{"formula": "SnTiSe4", "sg": "P-3m1", "xc": "LDA", "bulk modulus K [GPa]": 51}
{"formula": "NiAl6", "sg": "I4/mmm", "xc": "PET-OMat-S (machine-learned potential)", "E_f [eV per atom]": -0.2}
{"formula": "Al2Au", "sg": "I4/mcm", "xc": "LDA", "remark": "doubtful: it includes the strain energy of another functional's geometry", "E_f [eV per atom]": -0.3, "experimental value": "Al2Au (α): formation enthalpy -126.4 kJ/mol"}
{"formula": "TiO2", "sg": "P3221", "xc": "r2SCAN", "remark": "doubtful: it includes the strain energy of another functional's geometry", "E_f [eV per atom]": -3.2, "experimental value": "TiO2 (phase not stated): formation enthalpy -944.7 kJ/mol (298 K)"}